| Formula | Symmetry | Functional | Result |
|---|---|---|---|
| SrNpHfO6 | P-31c | r²SCAN+U | magnetic moment at the Np site 1.05 μB; magnetic moment at the O site -0.05 μB |
| Fe₉Ge | No. 12 | r²SCAN | magnetic moment at the Ge site -0.11 μB |
| MoCr3Ga2C2 | P3m1 | r²SCAN | magnetic moment at the Mo site -0.07 μB |
| Sr4MnPdO8 | Cmmm | r²SCAN+U | magnetic moment at the Mn site 2.60 μB; magnetic moment at the Pd site 0.07 μB |